Calculated properties

Task: estimate the r²SCAN result for ScPdPtGa(1 0 0) surface in F-43m, no. 216 (terminated by PdPt over ScGa).
Answer: work function Φ 4.87 eV

Q: What does r²SCAN give for the (0001) surface of La2Ni3Ru in R-3m (ending in Ru over La)?
A: The work function Φ is 3.05 eV.

Q: What does r²SCAN give for Cu2As(1 0 0) surface in P4/nmm, no. 129 (terminated by half a plane of Cu2As over Cu2As)?
A: The work function Φ is 4.80 eV.

Task: estimate the r²SCAN+rVV10 result for Sr8AuN4(10-11) surface in R-3m, no. 166 (terminated by 2 Sr over 2 N).
Answer: work function Φ 2.53 eV

Q: What does r²SCAN give for ScFe4Al8(1 0 1) surface in I4/mmm, no. 139 (terminated by Al over ScFe2Al2)?
A: The work function Φ is 4.24 eV.

Task: estimate the r²SCAN result for Co3Ga(1 0 0) surface in Fm-3m, no. 225 (terminated by half a plane of Co over CoGa).
Answer: work function Φ 4.65 eV

Task: estimate the r²SCAN result for Sc5Se7(0 1 0) surface in C2/m, no. 12 (terminated by Sc5Se7 over Sc5Se7).
Answer: work function Φ 4.00 eV

Task: estimate the r²SCAN result for the (10-11) surface of BaPt in P63/mmc (ending in half a plane of Pt over Ba).
Answer: work function Φ 2.74 eV

Task: estimate the r²SCAN result for the (211) surface of BiCu2O4 in I41/a (ending in Cu over O).
Answer: work function Φ 5.31 eV

Q: What does r²SCAN give for cubic Laves phase ZrMo2(1 1 0) surface (terminated by half a plane of Mo over ZrMo)?
A: The work function Φ is 3.96 eV.

Task: estimate the r²SCAN+rVV10 result for Ba3MgO(1 0 0) surface in Pm-3m, no. 221 (terminated by Ba2O over BaMg).
Answer: work function Φ 2.38 eV

Q: What does r²SCAN give for La2Ni4GaP3(0 0 1) surface in P-4m2, no. 115 (terminated by half a plane of Ni over La)?
A: The work function Φ is 3.47 eV.